Computed values

tetragonal Sc2PCl3 (space group P4/mmm, #123) / revPBE / heat of formation: -1.51 eV atom⁻¹
rhombohedral ordered NiGe0.25Si0.75 (space group R3, #146) / r2SCAN (remark: doubtful: it includes the strain energy of another functional's geometry) / heat of formation: -0.28 eV atom⁻¹
TaWCN (space group P-6) / PBEsol / heat of formation: -0.52 eV atom⁻¹
rhombohedral CdPbSeTe (space group R3m, #160) / LDA (remark: doubtful: it includes the strain energy of another functional's geometry) / heat of formation: -0.26 eV atom⁻¹
tetragonal ZrSiO4 (space group P-4m2, #115) / MACE-MPA-0+D3(BJ) (machine-learned potential) / heat of formation: -2.77 eV atom⁻¹; vs experiment: ZrSiO4 (phase not stated): formation enthalpy -2033.4 kJ/mol, or -3.5125 eV/atom (298 K)
hexagonal Au2In (space group P63/mmc, #194) / WC (remark: doubtful: it includes the strain energy of another functional's geometry) / heat of formation: -0.13 eV atom⁻¹
NiAs-type CoSb (space group P63/mmc) / PET-OMat-S (machine-learned potential) / heat of formation: -0.14 eV atom⁻¹; vs experiment: formation enthalpy -0.217 eV/atom (hexagonal, 298 K)
trigonal MgCdZn2O4 (space group P3m1, #156) / PBE / heat of formation: -1.60 eV atom⁻¹
MnPS3, nanosheet / SevenNet-0 (machine-learned potential) / heat of formation: -0.41 eV atom⁻¹
monoclinic Be2Zn2STe3 (space group Cm, #8) / PBEsol / heat of formation: -0.48 eV atom⁻¹
monoclinic ordered Sn0.125Ge0.875Se (space group Cm, #8) / r2SCAN+rVV10 / heat of formation: -0.24 eV atom⁻¹
tetragonal Hg2HfSe4 (space group I-4, #82) / PET-OMAD-S (machine-learned potential) / heat of formation: -0.51 eV atom⁻¹
monoclinic SnGe3HfSiN8 (space group Pm, #6) / PET-OMAD-S (machine-learned potential) / heat of formation: -0.44 eV atom⁻¹
Sn4SSeTe2 (space group P2/m) / PET-MAD-S 1.6 (machine-learned potential) / heat of formation: -0.33 eV atom⁻¹
rhombohedral MnInGaO4 (space group R3m, #160) / PBE (remark: not the ground state) / heat of formation: -1.57 eV atom⁻¹
Hf3NbO8 (space group P-4m2) / revPBE (remark: doubtful: it includes the strain energy of another functional's geometry) / heat of formation: -2.93 eV atom⁻¹